Simulation summary

At the r2SCAN+U level, rhombohedral Ba₃V₂O₈ (space group R-3m) shows a net moment of 0.00 μB per atom.
At the r2SCAN+rVV10 level, monoclinic TaNi₂Te₃ (space group P2₁/m) shows a volume of 22.8 Å³ per atom.
At the r2SCANh level, triclinic Mg₈Be₈PbSn₁₅P₃₂ (space group P1) shows an energy of formation of -0.29 eV per atom.
At the r2SCAN level, monoclinic SrH₂Te₂O₈ (space group C2/c) shows a net moment of 0.00 μB per atom.
According to r2SCAN, for its lowest face, tetragonal SrSc₄Ru₄ (space group P4/nmm) has a surface energy of 0.29 J/m² and a work function of 2.49 eV.
According to r2SCAN, W8Fe2Al (space group Cmmm) (remark: the magnetic order is undecided) has a largest atomic moment of 2.93 μB, a magnetisation of 0.00 T, a size of the spin polarisation at Fermi level of 0.00 % and a lead of parallel spins over the best other order of -1 meV per magnetic atom.
At the r2SCAN level, rhombohedral OsTe₁₅O₄₈ (space group R-3) shows a volume of 11.5 Å³ per atom.
At the r2SCAN+rVV10 level, trigonal GeSi₁₃C₁₄ (space group P3) shows a net moment of 0.00 μB per atom.
According to r2SCAN+rVV10, rhombohedral ZnThN₂ (space group R-3m) has a volume of 14.6 Å³ per atom.
According to r2SCAN, the (01-1) face of triclinic Na₂Ba₃Sr₃Ca₂B₆N₁₂ (space group P-1) (remark: may be polar) has a surface energy of 1.12 J/m².
At the r2SCAN level, monoclinic W₃TcAs₈ (space group C2/m) (remark: the magnetic order is undecided) shows a net moment of 0.00 μB per atom.
According to HSE06, triclinic Cu₂Al₂W₃MoO₁₆ (space group P1) has a volume of 10.7 Å³ per atom.
According to r2SCAN, orthorhombic CuSbSe (space group Pnma) has an energy of formation of -0.17 eV per atom.
At the r2SCAN+rVV10 level, RbBeP (space group P4/nmm) shows an energy of formation of -0.45 eV per atom.
At the G0W0@r2SCAN (with r2SCAN's spin-orbit coupling added) level, monoclinic GeTeO₅ (space group P2₁/c) shows a computed least direct gap by G0W0 with spin-orbit coupling of 3.04 eV and a computed excess of the least direct gap over the band gap by G0W0 with spin-orbit coupling of 0.07 eV.
At the RPBE level, the (01-12) face of trigonal Ti₂TaC₃ (space group P-3m1) (remark: on (01−12), next to C and Ti) shows a barrier to splitting gaseous H2 in RPBE of 0.75 eV, a transition-state energy for splitting H2 in RPBE of 0.75 eV and an energy of H2's fragments side by side in RPBE of 0.68 eV.
According to r2SCAN, Ca3Sc3AlSi2 (space group Fmmm) has a volume of 25.7 Å³ per atom.
According to r2SCAN, Tl6WO12 (space group R-3) has a net moment of 0.00 μB per atom.
At the HSE06 level, monoclinic Na₂Sr₃(O₂)₄ (space group C2/m) shows a computed least direct gap of 4.78 eV, a computed band gap with spin-orbit coupling of 4.56 eV, a density of 4.05 g/cm³ and an energy above competing phases of 27 meV/atom.
According to r2SCAN+rVV10, rhombohedral CaAu(BF₄)F₆ (space group R-3) has a volume of 12.7 Å³ per atom.
According to r2SCAN+D4, the (0001) surface of Sb25Te12 (space group P-3m1) has a surface energy of 0.20 J/m².
According to r2SCAN, W3Rh2SiC (space group Fd-3m) has a net moment of 0.00 μB per atom.
At the r2SCAN level, the (011) face of orthorhombic ZrSn₂ (space group Fddd) shows a surface energy of 1.16 J/m².
At the r2SCAN level, trigonal MnPd₁₂Au₈In₃ (space group P3m1) shows a bulk modulus of 158 GPa.